Calculated properties

## cubic copper (Fm-3m, No. 225), interstitial hydrogen atom paired with a substitutional sulfur atom on the copper site, 108 atoms in the defect-free supercell
r²SCAN results
H–S distance in the lowest-energy configuration found: 3.19 Å

## α-cristobalite SiO2(101) slab with 4.9 single Si–OH groups per square nanometer of surface, reaction O-AlEt2* + NH2 → O-AlEt(CH2CH2)* + NH3 (hydrogen abstraction by a radical; following O-H* + AlEt3 → O-AlEt2* + C2H6; the grafted Al is bonded to one O and one OH of the surface), cell area 1.63 nm²
HSE06-D3(BJ)//r²SCAN+rVV10 results
remark: not checked against measurements
E_rxn (non-interacting reactants to non-interacting products): -0.53 eV
E(adsorbed products before desorption) − E(separated reactants): -1.28 eV
energy of desorption of the volatile reaction product: 0.74 eV

## cubic boron nitride (F-43m, No. 216)
r²SCAN + Boltzmann transport (3- and 4-phonon and isotope scattering) results
remark: only informally compared with measurements
200 K lattice thermal conductivity: 1620 W/(m·K)
300 K lattice thermal conductivity: 814 W/(m·K)
400 K lattice thermal conductivity: 602 W/(m·K)
600 K lattice thermal conductivity: 421 W/(m·K)
observed: thermal conductivity 6 W/(cm K) (cubic, 300 K)

## CF2/Si(100)-(2×1) with OH and H on opposite ends of each dimer and every OH on the same side of the row, not dissociated, surface concentration 0.85E14 cm-2
RPA+rSE@PBEsol//r²SCAN+rVV10 results
remark: not checked against measurements; at best metastable, as a reacted form is lower in r2SCAN+rVV10
Ead (negative values indicate attraction to the surface): -0.38 eV

## bare ruthenium(0001), reaction [C2H5O]* + RuCp2 → C5H5* + [C2H5O]Ru(C5H5) (RuCp2 = bis(cyclopentadienyl)ruthenium) at a full inhibitor layer of ethanol (bound by EtOH → C2H5O* + ½ H2; 5.7 per nm²), less one molecule per cell,, surface cell area 1.57 nm²
optB88-vdW//r²SCAN+rVV10 results
remark: not checked against measurements; the separated products may be too high
reaction energy to the fully separated products, referenced to the separated reactants: 1.44 eV

## a-SiCN:H with 39 at.% H (modeled as Si36N22C28H54), reaction Si-H + HCl → Si-Cl + H2 of one molecule with one Si-H bond, a single 1.49 Å bond taken as typical, Si under attack has 2 Si–H and 2 Si–C bonds, leaving H is bonded to 1 Si
transition-state theory on r²SCAN+rVV10 results
remark: not checked against measurements; the glass is a bond-switching model; no tunnelling or back reaction
common logarithm of the preexponential factor A in s⁻¹ (T = 900 °C, zero-point contribution included): 12.8

## gas-phase reaction AlEt2Cl + HF → AlEtFCl + C2H6
PBE0-D3(BJ) results
remark: not checked against measurements; the reactants first form a complex; the barrier from the reactants' complex may be much higher
enthalpy of activation at 298 K (one step, relative to separated reactants): -26.4 kJ mol⁻¹
activation entropy at 298 K and 1 bar for a single step, relative to separated reactants: -144 J/(mol K)

## isolated Ru atom on suspended defect-free single-layer 2H-WSe2, strained 2% biaxially in tension, relaxed adsorption geometry
r²SCAN+rVV10 results
remark: this method missed its lab check
vertical distance from the sheet midplane: 2.73 Å

## the gas-phase dissociative ionization e⁻ + GaF2Br → GaFBr⁺ + F + 2 e⁻
ωB97M-V//ωB97X-D3(BJ) results
remark: not checked against measurements
thermochemical threshold at 0 K: 13.51 eV

## cyclo[C(CH2CH3)(O)CHCHCHCH] adsorbed on Rh(211)
rev-vdW-DF2 results
Bader net charge Q_ads: -0.55 e
ΔΦ_ads at an area of 1.07 nm² per adsorbate: -0.71 eV
highest-frequency harmonic mode of the adsorbate: 3076 cm^-1

## AlBrI adsorbed on Al-terminated γ-TiAl(110)
rev-vdW-DF2 results
remark: this method missed its lab check
formation energy w.r.t. Al(s) + HBr(g) + HI(g) + H2(g): -3.63 eV

## In-substituted polar orthorhombic HfO2 with In on 6.25% of cation sites and 1.56% of the O sites vacant to compensate it, (111)-oriented film, ε = -2% (biaxial), one Hf30In2O63 special quasirandom structure, monodomain, x1 along the long cell axis, x3 along P referenced to fluorite
r²SCAN results
remark: not checked against measurements
stiffness matrix element C11: 416 GPa
stiffness matrix element C22: 419 GPa
stiffness matrix element C33: 419 GPa
stiffness matrix element C23: 146 GPa
stiffness matrix element C13: 135 GPa
stiffness matrix element C12: 172 GPa

## the gas-phase reaction BMe2(CF3) → BMe(CF3) + Me
ωB97M(2)//PBE0-D3(BJ) results
remark: not checked against measurements
bond strength as the dissociation enthalpy at T = 298 K: 457.7 kJ mol⁻¹

## one Pt atom on free-standing graphene with a six-atom hole (one ring), where it lands, in a periodic sheet of 66 atoms
r²SCAN+rVV10 results
Φ (atom side): 4.99 eV

## a single Co adatom on bare CoSi2(111), ending in a Si-Co-Si trilayer
transition-state theory on rev-vdW-DF2 with r²SCAN+rVV10's prefactor results
remark: the same calculation in r2SCAN+rVV10 missed its lab check on barriers
Γ_hop per path in the easiest direction at 25 °C: 6.2e-19 s⁻¹
Γ_hop per path in the easiest direction at 100 °C: 1.1e-12 s⁻¹
Γ_hop per path in the easiest direction at 250 °C: 1.6e-05 s⁻¹
Γ_hop per path in the easiest direction at 400 °C: 0.15 s⁻¹

## cubic In4AsP3 (P-43m, No. 215), C substitutional on P (C_P), chemically ordered alloy, elemental reservoirs (Δμi = 0 for all species)
r²SCAN+rVV10 with HSE06 band edges results
remark: not checked against measurements
defect formation energy with EF halfway between the VBM and CBM: 3.18 eV
stable charge state q at midgap EF: -1 e

## gas-phase reaction SiH2(C2H4) → SiH2 + C2H4
a collision-limit estimate on ωB97M-V//PBE0-D3(BJ) results
remark: not checked against measurements
log10 of an upper bound on the high-pressure rate constant in s⁻¹ at 200 °C: -2.7
log10 of an upper bound on the high-pressure rate constant in s⁻¹ at 300 °C: 0.9
log10 of an upper bound on the high-pressure rate constant in s⁻¹ at 400 °C: 3.4

## TiN (100), bare, tris(dimethylamino)(methyl)silane adsorbed, surface cell area 1.16 nm²
transition-state theory on rev-vdW-DF2//r²SCAN+rVV10 results
remark: not checked against measurements
activation energy of non-dissociative desorption at 250 °C (Arrhenius): 0.87 eV
log10 of the rate coefficient for molecular desorption in s⁻¹ at 150 °C: 10.8
log10 of the rate coefficient for molecular desorption in s⁻¹ at 250 °C: 12.8

## rutile TiO2 (P42/mnm), Cu on Ti's site, charge -1, spin 1, about D2h symmetry, nucleus: Ti with 6 O at 1.90 to 1.99 Å, 2.92 Å from the atom with the most spin, mean of 2 alike
PBEsol on HSE06 geometries results
remark: hardly checked against measurements for such a metal
isotropic part of the ⁴⁷Ti hyperfine tensor: 0.81 MHz
⁴⁷Ti anisotropic hyperfine coupling b (A∥ = a + 2b): 0.22 MHz

## the gas-phase ion-pair formation e⁻ + Se(NCO)2 → Se(NCO)⁺ + NCO⁻ + e⁻
B2GP-PLYP-D3(BJ)//ωB97X-D3(BJ) results
remark: not checked against measurements
thermochemical threshold at 0 K: 7.95 eV

## amorphous InGaZnO4 (cooled at 270 K/ps)
HSE results
remark: a learned potential made the glass; this method's gaps are too narrow, to judge by measurements; larger cells give narrower gaps
computed energy gap including band-tail states: 2.42 eV

## rutile SnO2 (P42/mnm), vacancy of Sn, charge -1, spin 1/2, about C1 symmetry, nucleus: Sn with 6 O at 2.01 to 2.39 Å, 2.39 Å from the atom with the most spin
r²SCAN on HSE06 geometries results
remark: the state is in doubt
net unpaired spin inside the atomic Voronoi polyhedron: -0.003 electrons

## B-substituted Al0.67Sc0.33N in the layered hexagonal phase, kept flat, with B at 16.7% cation-site occupancy, zero stress, one Al24Sc16B8N48 special quasirandom structure (SQS)
r²SCAN+rVV10 results
effective coordination number around Al: 3.8
mean bond length at Al sites: 1.910 Å
effective coordination number around Sc: 4.4
mean bond length at Sc sites: 2.105 Å
effective coordination number around B: 2.5
mean bond length at B sites: 1.443 Å

## CuAu-type BiLi, single-crystalline, specularity parameter p = 0, average over crystal orientations
r²SCAN + a Boltzmann size-effect model results
remark: not checked against measurements; its bulk resistivity comes from a calculation that missed its lab check
film resistivity ρ at t = 5 nm, T = 295 K: 26.1 uOhm cm
film resistivity ρ at t = 10 nm, T = 295 K: 19.9 uOhm cm
film resistivity ρ at t = 20 nm, T = 295 K: 16.7 uOhm cm
film resistivity ρ at t = 50 nm, T = 295 K: 15.0 uOhm cm